According to LAK on r2SCAN geometries, an O atom (bonded to 1 Ga and 2 Zn; 3.65 Å from the defect) at interstitial H (charge +1; as a hydroxyl; nearest metals In at 2.6 Å, Zn at 2.7 Å, In at 2.8 Å, Ga at 3.0 Å and In at 3.1 Å) in low-density amorphous InGaZnO4 (5.53 g/cm³) (remark: such values missed their lab check; a learned potential made the glass) has a NQCC C_Q for ¹⁷O of 4.55 MHz.